| Formula | Symmetry | Case | Functional | Remark | Result |
|---|---|---|---|---|---|
| α-quartz SiO2(10-10) hydroxylated with 7.6 vicinal silanols per square nanometre | - | reaction O-H* + InMe3 → O-InMe2* + CH4 (first ligand exchange), lateral cell area of 1.31 nm² | HSE06-D3(BJ)//r²SCAN+rVV10 | not checked against measurements | precursor-state adsorption energy before reaction (negative = bound) -0.81 eV; ΔE_rxn from the separated reactants to the separated products -2.05 eV; ΔE_rxn from the separated reactants to the adsorbed products, prior to desorption -2.24 eV; product desorption energy 0.18 eV |
| reactant complex of the gas-phase ligand exchange TiCpCl3 + Zn(C2H5)2 → Ti(C2H5)CpCl2 + Zn(C2H5)Cl | - | spin singlet | PBE0-D3(BJ)//ωB97X-D3(BJ) | not checked against measurements | H − H(separated reactants) at 298 K -28.0 kJ/mol |
| vanadium trialuminide | I4/mmm | mode I cleavage on (100), D0₂₂-type, symmetric mixed V/Al termination, interplanar spacing at the cut 1.87 Å | PBEsol on rescaled r²SCAN geometries | not checked against measurements; may be of another magnetic state | relaxed work of separation W_sep in the 1×1 surface cell (both surfaces combined) 4.19 J m-2; unrelaxed work of separation (both surfaces combined) 4.32 J m-2; rigid-block cohesive strength estimated at the separation of maximum traction in r2SCAN 27.7 GPa |
| lead-doped In2O3 (Ia-3) containing 9.5×10²⁰ cm⁻³ of substitutional Pb_In (3.12% of that sublattice) | - | neutral charge state, periodic dopant images, 6 O nearest neighbours, cell held at the pristine r2SCAN lattice, site symmetry 2 | DFT-r2SCAN | not checked against measurements; another form is close in energy, and other methods may prefer it | linear lattice dilation per unit dopant density 2.70 Å^3; calculated ΔE_g from dopant-induced strain only -0.044 eV |
| magnesium monoxide | Fm-3m | (H_i–Ti_Mg) defect complex, charge -1, spin 1, about C3v symmetry, nucleus: O with 6 Mg at 2.00 to 2.23 Å and 1 H at 2.05 Å, 3.74 Å from the atom with the most spin | DFT-HSE06 | - | ¹⁷O Fermi contact term 3.09 MHz; ¹⁷O anisotropic hfi parameter (A∥ − a)/2 0.25 MHz; ¹⁷O quadrupole coupling constant 1.57 MHz; quadrupole asymmetry parameter 0.00; ∫(ρ↑ − ρ↓) dV over the atom's Voronoi cell -0.005 electrons; s-orbital spin population in the atom's PAW sphere -0.001 electrons |
| amorphous Ga-Zn-O with Ga:Zn = 2:1 | - | O atom (bonded to 2 Ga and 1 Zn; 2.66 Å from the defect) at interstitial H (charge -1; as a hydroxyl; nearest metals Ga at 2.4 Å, Ga at 2.6 Å, Ga at 2.8 Å, Ga at 2.9 Å and Ga at 3.1 Å) | DFT-r2SCAN | not checked against measurements; a learned potential made the glass; metals trap two of the electrons; without the cell's charged background, about 0.2 eV higher per unit of positive charge; with the core hole its sign may differ | initial-state oxygen 1s core-electron binding energy minus its mean value in the film without defects -0.63 eV; initial-state chemical shift of the O 1s XPS binding energy from the same atom's defect-free value -0.30 eV |
| intragranular diffusion of Mg in bulk Cu | - | - | r²SCAN+rVV10 | the same calculation in r2SCAN missed its lab check | Q = E_f + E_m (E_f = 0 if no defect must form) 1.91 eV |
| Hf adatom on Al(111) | - | - | DFT-PBEsol | the same calculation in r2SCAN+rVV10 missed its lab check on barriers | adatom migration barrier for hopping in the most favorable direction 0.099 eV |
| hafnon (hafnium(IV) silicate) | - | (P_Si–P_Si) defect complex, charge -1, spin 1/2, about C1 symmetry, nucleus: O with 1 P at 1.74 Å and 2 Hf at 2.15 to 2.24 Å, 1.74 Å from the atom with the most spin | DD-PBE0 on HSE06 geometries | this charge is never the stable one | ¹⁷O Fermi contact term -76.4 MHz; ¹⁷O anisotropic hfi parameter (A∥ − a)/2 -10.2 MHz; ¹⁷O quadrupole coupling constant -5.78 MHz; ∫(ρ↑ − ρ↓) dV over the atom's Voronoi cell 0.074 electrons |
| wet-etch step in which HCl in water breaks the Sc-O bond of the Sc2O3 cluster model ScCl2(H2O)-OSc(OH)2(H2O) | - | reactants plus 3 explicit H2O, preformed etchant complex conc. 1 M, incoming group attaches to the metal first | ωB97M-V/C-PCM//B3LYP-D4 | this method missed its lab check; includes the metal's uptake of water; the metal may hold too few waters; forms with a further bridge, which can be much lower, were left out | G(reactant complex) − G(separated reactants) at 25 °C -157.4 kJ/mol; Gibbs free energy of the first transition state (Sc-Cl bond formation) relative to the separated reactants at 25 °C -145.9 kJ/mol; ΔG(INT) relative to isolated reactants (bond unbroken, new metal-bound group other than H₂O, T = 25 °C) -198.2 kJ/mol; relative free energy of TS2 at 25 °C (Sc-O cleavage, separated reactants taken as zero) -127.0 kJ/mol; product-complex free energy at 25 °C, referenced to the free reactants -156.3 kJ/mol |
| amorphous InGaZnO_x (In/Ga/Zn molar ratio 2/1/2) | - | O atom (neighbours Ga at 1.87 Å (which has 4 O), Zn at 2.04 Å (4 O), In at 2.14 Å (5 O), In at 2.38 Å (6 O)), quenched sample no. 5, free of defects, convolved with a 1 eV broadening function, energies calibrated on the observed peak of ZnO | r²SCAN with half a core hole | such values missed their lab check; a learned potential made the glass | O K-edge onset energy (σ = 0.25 Mb) 532.45 eV; O K-edge XAS centroid (528–548 eV) 538.63 eV; E_peak (O K-edge XAS, peak 1 of 2) 535.1 eV; O K-edge XAS peak position (peak 2 of 2) 537.1 eV |
| ruthenium monosilicide | Pm-3m | Cu diffusion by exchange with a vacancy, substitutional on the Ru site, paired with a Ru vacancy, chemical potentials limited by the elemental phases or spontaneous vacancy formation, competing compounds neglected | DFT-r2SCAN | this method missed its lab check; an upper bound; diffusion in real samples may be far faster | activation energy of diffusion with equilibrium vacancies, Ru-rich 4.57 eV; activation energy of diffusion with equilibrium vacancies, Si-rich 4.30 eV |
| Ni at the Σ13 (31-40)[0001] STGB in hcp Ru | - | areal solute density 1/0.83 nm⁻² | DFT-r2SCAN | only its sign was checked against measurements; the host has moments that may be an artifact | Rice-Wang strengthening energy per solute atom (positive = strengthening, negative = embrittling), solute in its most stable site on either fracture surface -0.30 eV; ΔW_sep per unit area with the solute on its preferred fracture surface, at the most stable site -0.06 J m-2 |
| aqueous conversion of [Ru(C6H5O7)(OH)(H2O)2] (octahedral, triplet, ligand bound by 1 alcohol O and 2 carboxyl O, protonated at carboxyl O) to [Ru(C6H6O7)(OH)2(H2O)] (trigonal bipyramidal, singlet, ligand bound by 1 alcohol O and 1 carboxyl O, protonated at carboxyl O ×2) | - | balanced by liquid water; ligand, in any protonation state: citrate | ωB97M-V/SMD//B3LYP-D4 with no outer waters | not checked against measurements | standard free energy change ΔG° at 25 °C 17.2 kJ/mol |
| the second transition state in the aqueous cleavage of the Si-N bond of SiF3-NHSiH3 (a cluster model of silicon nitride) by NH2O⁻ | - | 3 further explicit waters, etchant at 1 mol/L, associative path; at this point: Si-O forms | B3LYP-D4/C-PCM | - | internuclear distance of the scissile Si–N bond to the leaving group 1.732 angstrom; imaginary frequency (absolute value) 219 cm⁻¹; bond-forming Si–O distance 2.184 angstrom; ∠(incoming group···central atom–leaving group) 154 deg |
| B3 aluminum monophosphide | - | Na_Al, net charge -2 e | r²SCAN + T-matrix | not checked against measurements; the defect's scattering is probably a little low; a charged defect's resonance can depend on the cell's size | first (lowest) phonon-scattering resonance frequency, from phase shifts, whether sharp or broad 2.6 THz |
| MeCpH* → (MeCp)* + H* on the (100) facet of rhodium | - | MeCpH: 1-methylcyclopentadiene | harmonic transition-state theory on RPBE//rev-vdW-DF2 | - | log₁₀ of the forward rate constant k_f (s⁻¹) at 200 °C 11.2; log₁₀ of the forward rate constant k_f (s⁻¹) at 300 °C 11.5; log₁₀ of the forward rate constant k_f (s⁻¹) at 400 °C 11.7; log10 of the reverse rate constant in s⁻¹ at 300 °C, per site at unit coverages 4.4; log10 of the reactive uptake coefficient per gas-surface collision at T = 300 °C 0.0 |
| wurtzite AlN | P63mc | Al on N's site, net spin 2 μB at charge +2 and 3 μB at charge +1 | DFT-r2SCAN | such values missed their lab check | relaxation energy in charge state +2, from the equilibrium geometry of charge state +1 1.01 eV; dimensionless Huang–Rhys coupling constant S for the defect relaxing in charge state +2 from its charge +1 geometry 27; effective vibrational energy ħΩ of the charge +2 state along the +2/+1 configuration coordinate 32 meV; relaxation energy in charge state +1, from the equilibrium geometry of charge state +2 1.28 eV; dimensionless Huang–Rhys coupling constant S for the defect relaxing in charge state +1 from its charge +2 geometry 39; effective vibrational energy ħΩ of the charge +1 state along the +2/+1 configuration coordinate 29 meV |
| antipolar orthorhombic (Pbca) ZrO2 with Be on 3.12% of the cation sites and compensating vacancies on 1.56% of the O sites | - | clamped to the polar phase's (001) plane at 0% biaxial strain, in its own lowest orientation, one quasi-random Zr31BeO63 cell | r²SCAN+rVV10 | not checked against measurements | minimum pseudocubic lattice parameter 5.024 angstrom; length of the middle pseudocubic axis 5.077 angstrom; largest of the three pseudocubic cell lengths 5.270 angstrom |
| tricarbonyl(1,3-cyclohexadiene)ruthenium adsorbed on bare W(110) | - | non-dissociative adsorption, θ = 0.88 nm⁻² | r²SCAN+rVV10 | partly dissociated, with a bond stretched by over 18% | shortest H-W bond length between adsorbate and surface 1.95 angstrom; largest-magnitude change in Ru-C bond length on adsorption (signed) 1.701 angstrom; largest-magnitude change in C-O bond length on adsorption (signed) 0.187 angstrom |
| 3C-SiC | F-43m | Ir on Si's site, net spin 0 μB at charge +1 and 1 μB at charge 0 | DFT-r2SCAN | such barriers missed their lab check, and real ones can be far lower | E_b,n (classical, CC diagram, q = +1 before capture) 0.00 eV; Marcus electron-capture barrier, q = +1 0.00 eV; classical barrier to hole trapping by the defect in charge state 0, from configuration-coordinate curves 1.66 eV; nonradiative hole capture barrier in the Marcus approximation, charge state 0 before capture 1.64 eV |
| amorphous In-Ga-Zn oxide (In:Ga:Zn = 1:1:4) | - | Zn atom (neighbours O at 1.98, 1.98 and 1.99 Å; H at 1.59 Å; nearest metal Zn at 2.95 Å; 1.59 Å from the defect) at an O vacancy holding one H (charge -1; as H on metal; the missing O was bonded to 1 Ga and 2 Zn; nearest metals Zn at 1.4 Å, Ga at 1.8 Å, Zn at 2.0 Å, Zn at 3.4 Å and In at 3.6 Å) | r²SCAN ΔSCF | not checked against measurements; a learned potential made the glass; it may ionize in a larger cell; metals trap two of the electrons, and in HSE06 such forms are almost never as stable as charge +1; without the cell's charged background, about 0.2 eV higher per unit of positive charge | E_B(Zn 2p) − ⟨E_B(Zn 2p, defect-free film)⟩ -0.47 eV |
| amorphous InGaZnO4 of low density (5.53 g/cm³) | - | O atom (neighbours Ga at 1.79 Å (which has 4 O), Zn at 2.02 Å (4 O), In at 2.10 Å (6 O)), defect-free, quenched sample 8, 1 eV broadening, energy scale calibrated to ZnO's measured peak | LAK with a full core hole on r²SCAN geometries | not checked against measurements; a learned potential made the glass | σ_peak (O K-edge absorption, 1st of 3 peaks) 1.07 Mb; O K-edge absorption cross section at the 2nd of 3 peaks 0.74 Mb; O K-edge absorption cross section at the 3rd of 3 peaks 0.37 Mb |
| (10-10)-oriented LaCl3 surface | - | reaction La* + 3 Cl* + PF3(g) → La vacancy + LaCl3(PF3)(g) at a top La atom (originally bonded to 8 Cl), A = 1.96 nm² per surface cell | r²SCAN+rVV10 | not checked against measurements | overall reaction energy per atom removed 4.42 eV |
| substitutional Ag at the Ni site 1.6 Å below the Ni/Si-terminated NiSi(010) surface | - | unit cell with b < a < c | rev-vdW-DF2 | metastable, as the impurity lies lower away from the site | vertical position of Ag above the clean surface's outermost atoms -1.47 angstrom; deviation of the silver atom from the regular lattice position 0.18 angstrom; shortest d(Ag–Si) 2.44 angstrom; shortest d(Ag–Ni) 2.65 angstrom; Bader net atomic charge Q(Ag) -0.48 e; largest atomic displacement in the host lattice 0.35 angstrom |
| α-PdCl2(110) slab | - | ligand transfer Cl* + Zn(C2H5)2 → C2H5* + ZnCl(C2H5), which hands C2H5 to a top Pd atom (originally bonded to 4 Cl), A = 1.55 nm² per surface cell | transition-state theory on r²SCAN+rVV10 | this method missed its lab check on barriers | common logarithm of the elementary-step rate constant in s⁻¹ at 150 °C, referenced to the adsorbed state 4.2; common logarithm of the elementary-step rate constant in s⁻¹ at 250 °C, referenced to the adsorbed state 5.8; common logarithm of the elementary-step rate constant in s⁻¹ at 350 °C, referenced to the adsorbed state 6.9 |
| molybdenum | Im-3m | brittle cleavage along a (100) sheet of Si solutes occupying Mo lattice sites, silicon sheet concentration 2.52/nm², equivalent to 1 in every 4 primitive planar cells, neutral supercell, split at an interlayer distance of 1.58 Å | DFT-r2SCAN | r2SCAN probably overstates the clean faces' magnetism | cohesive stress at a rigid separation of 2.2 Å 11.1 GPa |
| titanium monosilicide | Pnma | interstitial Ag (Ag_i) diffusion, setting with b shortest and a longest | optB86b-vdW on r²SCAN geometries | not checked against measurements | migration energy along [010] 1.63 eV; migration barrier in all three dimensions 2.03 eV; dissolution energy of Ag at the rate-limiting saddle point (reference: bulk silver) 6.65 eV; relative energy of the true interstitial configuration, referenced to the most stable configuration with the atom on a host site 0.17 eV; activation energy for migration as a true interstitial, with no stop on a host atom's site 1.46 eV |
| periodic bulk crystal of SnF4 | I4/mmm | etch reaction SnF4(s) + CH3COOH(g) → SnF3(CH3COO)(g) + HF(g) | HSE06-D3(BJ)//r²SCAN+rVV10 | only r2SCAN+rVV10 has a lab check's verdict | overall reaction energy per atom removed 1.44 eV |
| pre-reaction complex of the gas-phase protolysis AlH(CH3)2 + CH3CH2OH → Al(CH3CH2O)(CH3)2 + H2 | - | spin singlet | PW6B95-D3(BJ)//ωB97X-D3(BJ) | not checked against measurements | H − H(separated reactants) at 298 K -84.5 kJ/mol |
| ZnF2(110) | - | ligand transfer F* + AlCl3 → Cl* + AlFCl2, which hands Cl to a top Zn atom (originally bonded to 5 F), 1.65 nm² cell | rev-vdW-DF2//r²SCAN+rVV10 | r2SCAN+rVV10 missed its lab check on barriers; no saddle was found | activation barrier relative to the adsorbed state 1.86 eV |
| wurtzite AlN alloyed with Zn and Ge at 12.5% and 12.5% of the cation sites, respectively | - | 0 GPa, one Al36Zn6Ge6N48 quasirandom supercell, spatially uniform +P to −P switching through P6_3/mmc | DFT-PBEsol | the same calculation in r2SCAN+rVV10 missed its lab check; real films switch at far lower fields | forward intrinsic coercive field (maximum-slope estimate from the switching path) 32.2 MV/cm; ideal coercive field from the steepest point of the switching energy profile, backward 31.6 MV/cm |